Be$_2$SiP$_2$S (I-4m2)
functional: TASK
excess of the minimum direct energy gap over E$_g$ (DFT, TASK functional): 0.20 eV

TiSi2O3N2 (Cmcm)
functional: TASK
excess of the minimum direct energy gap over E$_g$ (DFT, TASK functional): 0.17 eV

NaLiB2C2 (P-6m2)
functional: TASK
excess of the minimum direct energy gap over E$_g$ (DFT, TASK functional): 0.44 eV

AgHg2GaS4 (Pmn21)
functional: TASK
excess of the minimum direct energy gap over E$_g$ (DFT, TASK functional): 0.00 eV

GeSiAs$_2$ (P3m1)
functional: TASK
excess of the minimum direct energy gap over E$_g$ (DFT, TASK functional): 0.83 eV

HBO$_2$ (Cc)
functional: TASK
excess of the minimum direct energy gap over E$_g$ (DFT, TASK functional): 0.45 eV

Th$_3$P$_4$ (I-43d)
functional: TASK
excess of the minimum direct energy gap over E$_g$ (DFT, TASK functional): 0.06 eV

Mg$_6$P$_3$N (Ia-3)
functional: TASK
excess of the minimum direct energy gap over E$_g$ (DFT, TASK functional): 0.20 eV

Na2Zn2SiS5 (P21)
functional: TASK
excess of the minimum direct energy gap over E$_g$ (DFT, TASK functional): 0.00 eV

WMoSe2S2 (P-6m2)
functional: TASK
excess of the minimum direct energy gap over E$_g$ (DFT, TASK functional): 0.20 eV

LiSc$_2$InS$_4$ (R-3m)
functional: TASK
excess of the minimum direct energy gap over E$_g$ (DFT, TASK functional): 0.83 eV

LaCuOS (P4/nmm)
functional: TASK
excess of the minimum direct energy gap over E$_g$ (DFT, TASK functional): 0.00 eV

CaSn$_2$(OH)$_6$ (R-3)
functional: TASK
excess of the minimum direct energy gap over E$_g$ (DFT, TASK functional): 0.90 eV

SiC (P-3m1)
functional: TASK
excess of the minimum direct energy gap over E$_g$ (DFT, TASK functional): 1.68 eV

Li$_4$YZnP$_3$ (R3m)
functional: TASK
excess of the minimum direct energy gap over E$_g$ (DFT, TASK functional): 0.88 eV

Be$_2$B$_2$O$_5$ (Pbcn)
functional: TASK
excess of the minimum direct energy gap over E$_g$ (DFT, TASK functional): 0.28 eV

ZrSnO$_4$ (Cmmm)
functional: TASK
excess of the minimum direct energy gap over E$_g$ (DFT, TASK functional): 0.00 eV

HfSnO$_3$ (R3m)
functional: TASK
excess of the minimum direct energy gap over E$_g$ (DFT, TASK functional): 0.00 eV

AgCdInSiP2S2 (P-421m)
functional: TASK
excess of the minimum direct energy gap over E$_g$ (DFT, TASK functional): 0.00 eV

Y$_2$Ti$_3$O$_9$ (Pnma)
functional: TASK
excess of the minimum direct energy gap over E$_g$ (DFT, TASK functional): 0.05 eV

TaO(PO$_4$) (Cc)
functional: TASK
excess of the minimum direct energy gap over E$_g$ (DFT, TASK functional): 0.00 eV

MgZn$_4$O$_5$ (I-4)
functional: TASK
excess of the minimum direct energy gap over E$_g$ (DFT, TASK functional): 0.00 eV

GaAl$_4$As$_5$ (R3m)
functional: TASK
excess of the minimum direct energy gap over E$_g$ (DFT, TASK functional): 0.19 eV

BaIn$_2$O$_3$ (P6$_3$22)
functional: TASK
excess of the minimum direct energy gap over E$_g$ (DFT, TASK functional): 0.00 eV